- Er5CuS4 [C2/m]: r2SCAN+rVV10 (remark: 4f moments left out) net magnetization 0.00 μB per atom
- SnAg2Cl6 [Pnnm, no. 58], temperature: 900, bands: hse06, carriers: holes, doping: 19: perturbation theory (r2SCAN) ε_∞ (AMSET input) 3.6
- GeO2 [Fdd2]: hybrid DFT (HSE06) theoretical bandgap energy 5.52 eV [experimental value: GeO2 (rutile, P42/mnm): band gap 4.68 eV]
- Cr2MgB6 [Immm, no. 71]: DFT (r2SCAN) site magnetic moment (max.) 0.94 μB, magnetization 0.00 T, absolute DOS spin polarization at E_F 0.00 %, FM stabilisation energy against the most favourable competing order -11 meV per magnetic atom
- MoLuC2 [Pnma, no. 62]: DFT (r2SCAN) ΔH_f -0.40 eV/atom
- chalcopyrite-type BeSiP2: a thermal average over PBEsol's bands (fitted to HSE06's) n-type conductivity effective mass 0.35 m_0
- Zr3SnO8 [I-42m]: r2SCAN+rVV10 ρ_calc 6.37 g/cm^3, energy relative to competing phases 47 meV/atom, cohesive energy per atom 6.98 eV/atom
- Li4ReO5 [I4/m]: DFT (r2SCAN) ρ_calc 5.65 g/cm^3, energy relative to competing phases 33 meV/atom, cohesive energy per atom 4.88 eV/atom, density of states at the Fermi energy 0.09 per eV per atom